Simulation summary

Q: What does r2SCAN+U+rVV10 give for RbCaCrCl6 (space group P-31c)?
A: The electrons per atom (filled shells, Rb 4p) is 6.0, the band centre from the valence band top (filled shells, Rb 4p) is -8.44 eV, the electrons per atom (filled shells, Cr 3d) is 4.4, the band centre from the valence band top (filled shells, Cr 3d) is -1.79 eV, the electrons per atom (filled shells, Cl 3p) is 5.6 and the band centre from the valence band top (filled shells, Cl 3p) is -1.41 eV.

Task: estimate the r2SCAN+rVV10 result for rhombohedral Sr₈AsP₃Br₄ (space group R-3m).
Answer: electrons per atom (filled shells, Br 4p) 5.7 and band centre from the valence band top (filled shells, Br 4p) -4.47 eV

Q: What does r2SCAN meta-GGA give for Mg2RuGa3 (space group Cmcm)?
A: The electrons per atom (filled shells, Ru 4d) is 7.7, the band centre from the Fermi level (filled shells, Ru 4d) is -2.50 eV, the electrons per atom (filled shells, Ga 4s) is 1.1, the band centre from the Fermi level (filled shells, Ga 4s) is -7.19 eV, the electrons per atom (filled shells, Ga 4p) is 2.6 and the band centre from the Fermi level (filled shells, Ga 4p) is -4.00 eV.

Task: estimate the r2SCAN meta-GGA result for hexagonal Al₂PdLa₆ (space group P-62m).
Answer: electrons per atom (filled shells, Al 3p) 2.0 and band centre from the Fermi level (filled shells, Al 3p) -1.20 eV

Task: estimate the r2SCAN meta-GGA result for La5Cu4Ag (space group P4/mmm).
Answer: electrons per atom (filled shells, La 5d) 2.4, band centre from the Fermi level (filled shells, La 5d) -1.84 eV, electrons per atom (filled shells, La 4f) 0.2, band centre from the Fermi level (filled shells, La 4f) -1.41 eV, electrons per atom (filled shells, Cu 3d) 9.7 and band centre from the Fermi level (filled shells, Cu 3d) -3.03 eV

Q: What does r2SCAN+rVV10 give for monoclinic Ga₂Rb₂Te₃ (space group C2/m)?
A: The electrons per atom (filled shells, Rb 4p) is 6.0, the band centre from the valence band top (filled shells, Rb 4p) is -11.38 eV, the electrons per atom (filled shells, Ga 4s) is 1.2, the band centre from the valence band top (filled shells, Ga 4s) is -6.34 eV, the electrons per atom (filled shells, Ga 4p) is 1.9 and the electrons per atom (filled shells, Te 5s) is 1.7.

Task: estimate the r2SCAN+U result for orthorhombic CoTe₂O₅ (space group Pnma).
Answer: electrons per atom (filled shells, O 2p) 5.1 and band centre from the valence band top (filled shells, O 2p) -3.30 eV

Task: estimate the r2SCAN meta-GGA result for tetragonal SnGa₂K₂ (space group I4/mmm).
Answer: electrons per atom (filled shells, Sn 5s) 1.5, band centre from the Fermi level (filled shells, Sn 5s) -7.00 eV, electrons per atom (filled shells, Sn 5p) 3.0 and band centre from the Fermi level (filled shells, Sn 5p) -2.28 eV

Q: What does r2SCAN meta-GGA give for orthorhombic Ga₆Mn₂Sc₃ (space group Pnma)?
A: The electrons per atom (filled shells, Ga 4p) is 2.4 and the band centre from the Fermi level (filled shells, Ga 4p) is -3.32 eV.

Q: What does r2SCAN meta-GGA give for orthorhombic Ni₆Sr₃Sb₄As₂ (space group Immm)?
A: The electrons per atom (filled shells, Ni 3d) is 9.0, the band centre from the Fermi level (filled shells, Ni 3d) is -1.90 eV, the electrons per atom (filled shells, Sb 5s) is 1.7, the band centre from the Fermi level (filled shells, Sb 5s) is -10.08 eV, the electrons per atom (filled shells, Sb 5p) is 3.9 and the band centre from the Fermi level (filled shells, Sb 5p) is -3.61 eV.

Q: What does r2SCAN meta-GGA give for rhombohedral MgY₃N (space group R-3c)?
A: The electrons per atom (filled shells, Y 4d) is 2.0, the band centre from the Fermi level (filled shells, Y 4d) is -1.38 eV, the electrons per atom (filled shells, N 2p) is 4.2 and the band centre from the Fermi level (filled shells, N 2p) is -3.50 eV.

Task: estimate the r2SCAN meta-GGA result for Mn4Co4GeSi3 (space group Pm).
Answer: electrons per atom (filled shells, Ge 4p) 3.3, band centre from the Fermi level (filled shells, Ge 4p) -4.33 eV, electrons per atom (filled shells, Si 3p) 3.2 and band centre from the Fermi level (filled shells, Si 3p) -4.42 eV

Q: What does r2SCAN meta-GGA give for monoclinic Zn₃V₄Zr₂C₃ (space group C2/c)?
A: The electrons per atom (filled shells, C 2p) is 3.3 and the band centre from the Fermi level (filled shells, C 2p) is -4.11 eV.

Task: estimate the r2SCAN meta-GGA result for Sc2Mg2PtAuZn2 (space group P-4m2).
Answer: electrons per atom (filled shells, Sc 3d) 2.2, band centre from the Fermi level (filled shells, Sc 3d) -2.03 eV, electrons per atom (filled shells, Pt 5d) 9.2, band centre from the Fermi level (filled shells, Pt 5d) -3.50 eV, electrons per atom (filled shells, Au 5d) 9.7 and band centre from the Fermi level (filled shells, Au 5d) -5.17 eV

Q: What does r2SCAN meta-GGA give for orthorhombic cesium praseodymium sulfate (space group Pnna)?
A: The electrons per atom (filled shells, Cs 5p) is 6.0, the band centre from the valence band top (filled shells, Cs 5p) is -5.06 eV, the electrons per atom (filled shells, Pr 5d) is 1.1, the band centre from the valence band top (filled shells, Pr 5d) is -3.58 eV, the electrons per atom (filled shells, S 3p) is 1.2 and the band centre from the valence band top (filled shells, S 3p) is -5.88 eV.

Task: estimate the r2SCAN+rVV10 result for monoclinic BiRhSr (space group P2₁/c).
Answer: electrons per atom (filled shells, Rh 4d) 8.7, band centre from the Fermi level (filled shells, Rh 4d) -2.06 eV, electrons per atom (filled shells, Bi 6s) 1.7, band centre from the Fermi level (filled shells, Bi 6s) -11.37 eV, electrons per atom (filled shells, Bi 6p) 3.8 and band centre from the Fermi level (filled shells, Bi 6p) -3.09 eV

Task: estimate the r2SCAN meta-GGA result for Ba3Ir2O7 (space group I4/mmm).
Answer: electrons per atom (filled shells, Ba 5p) 5.9, band centre from the Fermi level (filled shells, Ba 5p) -12.08 eV, electrons per atom (filled shells, Ir 5d) 6.7, band centre from the Fermi level (filled shells, Ir 5d) -3.87 eV, electrons per atom (filled shells, O 2p) 5.0 and band centre from the Fermi level (filled shells, O 2p) -3.87 eV

Q: What does r2SCAN meta-GGA give for orthorhombic SnNbTi₂N (space group Cmcm)?
A: The electrons per atom (filled shells, Sn 5p) is 3.0, the band centre from the Fermi level (filled shells, Sn 5p) is -3.49 eV, the electrons per atom (filled shells, N 2p) is 4.1 and the band centre from the Fermi level (filled shells, N 2p) is -5.79 eV.

Q: What does r2SCAN+rVV10 give for orthorhombic palladium diselenide (space group Cmce)?
A: The electrons per atom (filled shells, Pd 4d) is 8.7, the band centre from the Fermi level (filled shells, Pd 4d) is -4.19 eV, the electrons per atom (filled shells, Se 4p) is 4.3 and the band centre from the Fermi level (filled shells, Se 4p) is -3.51 eV.

Q: What does r2SCAN meta-GGA give for hexagonal Ga₃Zr₄ (space group P6/mmm)?
A: The electrons per atom (filled shells, Zr 4d) is 3.1, the band centre from the Fermi level (filled shells, Zr 4d) is -1.52 eV, the electrons per atom (filled shells, Ga 4s) is 1.0, the band centre from the Fermi level (filled shells, Ga 4s) is -6.75 eV, the electrons per atom (filled shells, Ga 4p) is 2.3 and the band centre from the Fermi level (filled shells, Ga 4p) is -3.02 eV.

Q: What does r2SCAN+rVV10 give for triclinic C₁₂H₁₀CuIN₆ (space group P-1)?
A: The electrons per atom (filled shells, Cu 3d) is 9.8, the band centre from the valence band top (filled shells, Cu 3d) is -1.03 eV, the electrons per atom (filled shells, C 2p) is 2.5, the band centre from the valence band top (filled shells, C 2p) is -6.29 eV, the electrons per atom (filled shells, N 2p) is 3.3 and the band centre from the valence band top (filled shells, N 2p) is -5.97 eV.

Task: estimate the r2SCAN meta-GGA result for hexagonal SnHfAs₂ (space group P-6m2).
Answer: electrons per atom (filled shells, Hf 5d) 2.8, electrons per atom (filled shells, Sn 5s) 1.8, band centre from the Fermi level (filled shells, Sn 5s) -6.12 eV, electrons per atom (filled shells, Sn 5p) 1.9, electrons per atom (filled shells, As 4s) 1.6 and band centre from the Fermi level (filled shells, As 4s) -11.12 eV

Task: estimate the r2SCAN meta-GGA result for Ti5GaSi2 (space group I4/mcm).
Answer: electrons per atom (filled shells, Si 3p) 3.1 and band centre from the Fermi level (filled shells, Si 3p) -3.16 eV

Q: What does r2SCAN meta-GGA give for La2ScSnC (space group P4/mmm)?
A: The electrons per atom (filled shells, La 5d) is 2.1, the electrons per atom (filled shells, La 4f) is 0.2, the band centre from the Fermi level (filled shells, La 4f) is -1.70 eV, the electrons per atom (filled shells, Sc 3d) is 1.6, the band centre from the Fermi level (filled shells, Sc 3d) is -1.73 eV and the electrons per atom (filled shells, Sn 5s) is 1.4.

Q: What does r2SCAN meta-GGA give for orthorhombic PtIrRuTi (space group Pmmm)?
A: The electrons per atom (filled shells, Pt 5d) is 8.8 and the band centre from the Fermi level (filled shells, Pt 5d) is -4.18 eV.

Q: What does r2SCAN meta-GGA give for hexagonal Sn₂Al₃MnLa₃ (space group P-62m)?
A: The electrons per atom (filled shells, La 5d) is 2.3, the band centre from the Fermi level (filled shells, La 5d) is -2.09 eV, the electrons per atom (filled shells, La 4f) is 0.2, the band centre from the Fermi level (filled shells, La 4f) is -1.49 eV, the electrons per atom (filled shells, Mn 3d) is 5.5 and the band centre from the Fermi level (filled shells, Mn 3d) is -3.12 eV.

Task: estimate the r2SCAN meta-GGA result for rhombohedral Ba₂SrB₂O₆ (space group R-3m).
Answer: electrons per atom (filled shells, Ba 5p) 5.9, band centre from the valence band top (filled shells, Ba 5p) -11.11 eV, electrons per atom (filled shells, B 2p) 1.1, band centre from the valence band top (filled shells, B 2p) -3.94 eV, electrons per atom (filled shells, O 2p) 5.2 and band centre from the valence band top (filled shells, O 2p) -2.30 eV

Task: estimate the r2SCAN meta-GGA result for tetragonal Ga₂CuCoLa (space group P4/nmm).
Answer: electrons per atom (filled shells, Cu 3d) 9.7, band centre from the Fermi level (filled shells, Cu 3d) -3.12 eV, electrons per atom (filled shells, Ga 4s) 1.2, band centre from the Fermi level (filled shells, Ga 4s) -6.47 eV, electrons per atom (filled shells, Ga 4p) 2.4 and band centre from the Fermi level (filled shells, Ga 4p) -2.56 eV

Q: What does r2SCAN meta-GGA give for triclinic GaPt₂Pd₄ (space group P1)?
A: The electrons per atom (filled shells, Pd 4d) is 9.3, the band centre from the Fermi level (filled shells, Pd 4d) is -2.75 eV, the electrons per atom (filled shells, Pt 5d) is 9.0, the band centre from the Fermi level (filled shells, Pt 5d) is -3.09 eV, the electrons per atom (filled shells, Ga 4s) is 1.1 and the band centre from the Fermi level (filled shells, Ga 4s) is -7.23 eV.

Q: What does r2SCAN+rVV10 give for Na5Ce3Te8 (space group R-3m)?
A: The electrons per atom (filled shells, Ce 5d) is 2.1, the electrons per atom (filled shells, Ce 4f) is 1.1, the band centre from the Fermi level (filled shells, Ce 4f) is -0.58 eV, the electrons per atom (filled shells, Te 5s) is 1.7, the band centre from the Fermi level (filled shells, Te 5s) is -10.05 eV and the electrons per atom (filled shells, Te 5p) is 4.7.

Q: What does r2SCAN meta-GGA give for monoclinic Mo₃InLiK₂O₁₂ (space group P2₁)?
A: The electrons per atom (filled shells, Mo 4d) is 3.4, the band centre from the valence band top (filled shells, Mo 4d) is -3.25 eV, the electrons per atom (filled shells, O 2p) is 4.8 and the band centre from the valence band top (filled shells, O 2p) is -1.59 eV.

Task: estimate the r2SCAN meta-GGA result for orthorhombic Y₄CS₃ (space group Cmmm).
Answer: electrons per atom (filled shells, Y 4d) 2.0, electrons per atom (filled shells, C 2p) 3.4, band centre from the Fermi level (filled shells, C 2p) -2.32 eV, electrons per atom (filled shells, S 3p) 4.7 and band centre from the Fermi level (filled shells, S 3p) -5.10 eV